Simulation summary

HSE06 on r2SCAN+rVV10 geometries run on vacuum-separated Hf₀.₅Zr₀.₅O₂ (100) slab containing 8 cation planes and constructed from the tetragonal structure (space group P42/nmc), alternating Hf/Zr planes, 2 F substituting for each of 1 O per 37 Å² per side, indexed to a 3.6 × 3.6 × 5.2 Å cell (remark: not checked against measurements; it may have no barrier to the lower form; only metastable) finished: surface formation energy (mean of both faces, relative to the crystal and free HF and H2O at 0 K) = 0.2 J/m², formation energy relative to bulk monoclinic P21/c and gas-phase HF and H₂O at 0 K = 183.7 meV per cation, absolute electrostatic potential energy difference between the vacuum regions on either side of the slab = 0.00 eV
r2SCAN+rVV10 run on slab model of the cubic HfO₂ (111) surface (Fm-3m, free-standing, 5 cation layers), at +3% biaxial strain, bare, held to its symmetry (remark: not checked against measurements; keeps its phase only while its symmetry is held) finished: surface formation energy (mean of both faces, relative to the equally strained crystal) = 1.6 J/m², total energy minus that of the strain-free bulk P21/c structure = 729.8 meV per cation, E − E_min (E_min: lowest energy found for this film) = 122 meV per cation, absolute electrostatic potential energy difference between the vacuum regions on either side of the slab = 0.00 eV
r2SCAN on r2SCAN+rVV10 geometries run on a free-standing (001) film of 6 cation layers cut from polar orthorhombic (Pca21) ZrO2, polar axis c, with 1 H2O taken up on each face and 1 × (H⁺ taken off on the positive face and H⁺ added on the negative face) per 27 Å² cell (remark: not checked against measurements) finished: surface formation energy (mean of both faces, relative to the crystal and free H2O at 0 K) = 0.7 J/m², formation energy relative to monoclinic P21/c bulk and gas-phase H₂O at 0 K = 241.3 meV per cation, relative energy of the parent bulk polymorph, referenced to bulk monoclinic P21/c = 50.0 meV per cation